First-principles data

We ran transition-state theory on rev-vdW-DF2//r2SCAN+rVV10 on the reaction MoCl5 → MoCl4* + Cl* on a-Al$_2$O$_3$ surface covered with fluorine at 7.2 atoms/nm² (1.11 nm² cell, gas at 10 Pa) (remark: this method missed its lab check on sticking probabilities; includes a rearrangement of the surface; one patch of a glass that a learned potential made; the adsorbed molecule has a nearly broken bond; the product can fall back, so it assumes a further step that takes 1 s; the saddle may be that of another motion; the slab has a lower form; with estimated vibrations) and found that its log10 of the net rate per site in s⁻¹, ignoring competing reactions (150 °C) is -6.9, its log10 of the net rate per site in s⁻¹, ignoring competing reactions (250 °C) is -7.0, its log10 of the net rate per site in s⁻¹, ignoring competing reactions (350 °C) is -8.3 and its log10 of the net rate per site in s⁻¹, ignoring competing reactions (450 °C) is -9.2.
We ran transition-state theory on optB88-vdW//r2SCAN+rVV10 on the reaction TiI4 → TiI3* + I* at a full inhibitor layer of butanethiol (bound by BuSH → C4H9S* + ½ H2; 5.6 per nm²) on bare (100) face of TiN (1.78 nm² cell, gas at 10 Pa) (remark: not checked against measurements; from a constrained structure, not a true saddle; its electronic state is in doubt; the final products' energy is unknown; the inhibitors move aside, over an unknown barrier; the reference layer relaxed to a lower form; with estimated vibrations) and found that its log10 of the net rate per site in s⁻¹, ignoring competing reactions (250 °C) is -31.9, its log10 of the net rate per site in s⁻¹, ignoring competing reactions (400 °C) is -25.1 and its log10 of the net rate per site in s⁻¹, ignoring competing reactions (550 °C) is -20.8.
When the reaction O-H* + MoO2Cl2 → O-MoO2Cl* + HCl at a full inhibitor layer of (dimethylamino)trimethylsilane (bound by SiMe3(NMe2) + H* → SiC3H9* + C2H7N; 3.1 per nm²), less one molecule per cell, on surface-hydroxylated ($\bar{1}$11)-oriented monoclinic HfO$_2$ carrying 2.3 terminally bound and 2.3 bridged OH per nm² (1.31 nm² cell, gas at 10 Pa) is calculated with transition-state theory on HSE06-D3(BJ)//r2SCAN+rVV10 (remark: not checked against measurements; a lower path may exist; from a constrained structure, not a true saddle; the reference layer relaxed to a lower form; the top may be a constrained point on the way into the layer; with estimated vibrations), the log10 of the net rate per site in s⁻¹, ignoring competing reactions (250 °C) is -4.8, the log10 of the net rate per site in s⁻¹, ignoring competing reactions (400 °C) is -0.9 and the log10 of the net rate per site in s⁻¹, ignoring competing reactions (550 °C) is 0.7.
We ran transition-state theory on rev-vdW-DF2//r2SCAN+rVV10 on the reaction Mo(PhEt)2 → Mo(PhEt)* + PhEt (Mo(PhEt)2 = bis(ethylbenzene)molybdenum) on Si(100)-(2×1) with Cl-Si-Si-Cl surface dimers (one Cl per dimer atom) (1.18 nm² cell, gas at 10 Pa) (remark: this method missed its lab check on sticking probabilities; a lower path may exist; a structure isn't fully relaxed; an electron probably moves on adsorption; from a constrained structure, not a true saddle; its electronic state is in doubt; with estimated vibrations) and found that its log10 of the net rate per site in s⁻¹, ignoring competing reactions (150 °C) is -18.6, its log10 of the net rate per site in s⁻¹, ignoring competing reactions (250 °C) is -15.7, its log10 of the net rate per site in s⁻¹, ignoring competing reactions (350 °C) is -13.6 and its log10 of the net rate per site in s⁻¹, ignoring competing reactions (450 °C) is -12.1.
We ran transition-state theory on r2SCAN+rVV10 on the reaction MoO2Cl2 → MoOCl2* + O* at a full inhibitor layer of butanal (bound by butanal → C4H7O* + ½ H2; 3.8 per nm²) on bare Ru(0001) slab (1.57 nm² cell, gas at 10 Pa) (remark: not checked against measurements; a higher saddle may lie on the way; an unconfirmed saddle; the inhibitors move aside, over an unknown barrier; the product can fall back, so it assumes a further step that takes 1 s; with estimated vibrations) and found that its log10 of the net rate per site in s⁻¹, ignoring competing reactions (250 °C) is -1.0, its log10 of the net rate per site in s⁻¹, ignoring competing reactions (400 °C) is -3.4 and its log10 of the net rate per site in s⁻¹, ignoring competing reactions (550 °C) is -5.2.
We ran transition-state theory on optB88-vdW//r2SCAN+rVV10 on the reaction Ru(acac)2(CO)2 → Ru(acac)2(CO)* + CO* (Ru(acac)2(CO)2 = bis(acetylacetonato)dicarbonylruthenium) on bare Co(0001) slab (1.47 nm² cell, gas at 10 Pa) (remark: r2SCAN+rVV10 missed its lab check on sticking probabilities; crowded by its periodic images; the adsorbed molecule has a nearly broken bond; with estimated vibrations) and found that its log10 of the net rate per site in s⁻¹, ignoring competing reactions (150 °C) is 4.1, its log10 of the net rate per site in s⁻¹, ignoring competing reactions (250 °C) is 4.1, its log10 of the net rate per site in s⁻¹, ignoring competing reactions (350 °C) is 4.0 and its log10 of the net rate per site in s⁻¹, ignoring competing reactions (450 °C) is 3.6.
We ran transition-state theory on r2SCAN+rVV10 on the reaction [C8H17O3P]H* + Ru(EtCp)2 → [C8H17O3P]Ru(EtCp)* + EtCpH (Ru(EtCp)2 = bis(ethylcyclopentadienyl)ruthenium) at a full inhibitor layer of octylphosphonic acid (bound by OctPO3H2 → PC8H18O3* + ½ H2; 5.4 per nm²) on bare Cu(111) (1.48 nm² cell, gas at 10 Pa) (remark: not checked against measurements; from a constrained structure, not a true saddle; the final products' energy is unknown; with estimated vibrations) and found that its log10 of the net rate per site in s⁻¹, ignoring competing reactions (150 °C) is -131.3, its log10 of the net rate per site in s⁻¹, ignoring competing reactions (250 °C) is -106.4 and its log10 of the net rate per site in s⁻¹, ignoring competing reactions (350 °C) is -89.3.
When the reaction O-H* + MoCl5 → O-MoCl4* + HCl at a full inhibitor layer of (dimethylamino)trimethylsilane (bound by SiMe3(NMe2) + H* → SiC3H9* + C2H7N; 2.5 per nm²) on OH-terminated α-cristobalite SiO$_2$(101) (single silanols, 4.9 OH/nm²) (1.63 nm² cell, gas at 10 Pa) is calculated with transition-state theory on rev-vdW-DF2//r2SCAN+rVV10 (remark: not checked against measurements; with estimated vibrations), the log10 of the net rate per site in s⁻¹, ignoring competing reactions (250 °C) is -16.9, the log10 of the net rate per site in s⁻¹, ignoring competing reactions (400 °C) is -13.6 and the log10 of the net rate per site in s⁻¹, ignoring competing reactions (550 °C) is -11.4.